Simulation summary

Formula, Symmetry, Method, Result
AgIn4SbSe8, R3m, r²SCAN+rVV10, mean Bader basin volume (Ag) 24.2 Å³; mean Bader basin volume (In) 18.3 Å³; mean Bader basin volume (Sb) 21.6 Å³; mean Bader basin volume (Se) 32.0 Å³
As2Sc6SnTe3, C2/m, r2SCAN, mean Bader basin volume (Sc) 12.1 Å³; mean Bader basin volume (Sn) 36.7 Å³; mean Bader basin volume (As) 32.1 Å³; mean Bader basin volume (Te) 37.7 Å³